AlCl3 adsorbed on NiAl(110) exposing both Al and Ni atoms
functional: rev-vdW-DF2
shortest Al–Ni bond length between adsorbate and surface: 2.33 Å
shortest Al_ads–Al_surf distance: 3.09 Å
shortest Cl–Al bond length between adsorbate and surface: 2.48 Å
largest Al-Cl bond length inside the adsorbate: 2.27 Å

AlCl3 on clean Ni(100), molecularly adsorbed at 1.04 per nm²
functional: r2SCAN+rVV10
remark: at best metastable, as a reacted form is lower in r2SCAN+rVV10
shortest bond from adsorbate Al to surface Ni: 2.26 Å
shortest bond from adsorbate Cl to surface Ni: 2.33 Å
largest change in Al–Cl bond distance upon adsorption: 0.272 Å